compound & space group & system & theory & density of states within about 0.2 eV of the Fermi level [states/eV per atom] \\
\hline
In$_{2}$N & P6$_{3}$mc, hexagonal & lattice fixed to that of Sc$_{2}$N & DFT-r2SCAN & 0.216 \\
In3S4 & C2/m & - & DFT-HSE06 & 0.137 \\